ωB97X-D3(BJ) gives the product complex of the gas-phase ligand exchange IrCl3 + Zn(C2H5)2 → Ir(C2H5)Cl2 + Zn(C2H5)Cl (triplet) an entropy at 298 K and 1 bar relative to the separated reactants of -173.2 J/(mol K), a Cl-Zn distance (additional bond between the two reactants) of 2.39 Å, a Cl-Zn Mayer bond order (additional bond between the two reactants) of 0.46, a total Hirshfeld charge on the first reactant's atoms of -0.23 e and a net spin population on the first reactant's atoms of 1.90.

r2SCAN meta-GGA gives Sn at the Σ13 (510)[001] STGB in bcc Mo (one solute atom per 0.76 nm²) (remark: not checked against measurements) a free-surface segregation energy from a substitutional site in bulk Mo (negative if bound) (solute left where the cleavage finds it) of -2.84 eV.

rev-vdW-DF2 predicts that IrH(PF₃) dissociation into IrH and PF₃ on the Si-terminated (011) surface of IrSi (lattice axes b < a < c) (remark: this method missed its lab check; a much lower path may exist; only an estimate, as no saddle converged) has an activation barrier from the adsorbed reactant of 1.95 eV.

optB88-vdW on rev-vdW-DF2 geometries predicts that an ordered monolayer of the phosphonic acid C12H24F3O3P (R-PO(OH)2 → RPO3H* + ½ H2, R = 12,12,12-trifluorododecyl) on clean W(110) single-crystal surface (3.54 molecules per nm², 1 per cell) (remark: this kind of calculation missed its lab check; such changes were mostly too negative; noisy by about 0.05 eV) has a change in work function on coating of -1.33 eV.

r2SCAN meta-GGA gives the Σ7 (41-50)[0001] symmetric tilt grain boundary in hcp Ru a radius of the largest interstitial hole, to the nearest nucleus of 2.03 Å.

r2SCAN-D4//ωB97X-D3(BJ) gives gaseous Ru(allyl)I(CO)3 (name: (allyl)tricarbonyliodoruthenium) (remark: not checked against measurements) a vertical ionization energy of 8.21 eV, an adiabatic ionization energy of 7.98 eV and an adiabatic electron affinity (the anion is rearranged) of 1.47 eV.

HSE06 on r2SCAN geometries predicts that an O atom (bonded to 4 In; 3.98 Å from the defect) at an O vacancy holding two H (charge +2; as one H on metal and a hydroxyl; the missing O was bonded to 4 In; nearest metals In at 1.9 Å, In at 2.2 Å, In at 2.3 Å, In at 2.5 Å and In at 3.7 Å) in amorphous In2O3 (remark: such values missed their lab check; a learned potential made the glass) has a quadrupole coupling C_Q of ¹⁷O of 2.13 MHz.

HSE06 hybrid DFT predicts that amorphous indium gallium oxide (In:Ga = 1:5) with self-trapped holes forming a peroxide defect of charge +2 (on atoms within a few Å of an O site at the top of the valence band, originally bonded to Ga at 1.81 Å, Ga at 1.98 Å, In at 2.07 Å, Fermi level at the conduction band minimum, against the perfect film) (remark: a learned potential made the glass; not checked against measurements, and a related check on crystals missed; one site in one model) has a formation energy (charge +2) of 4.47 eV.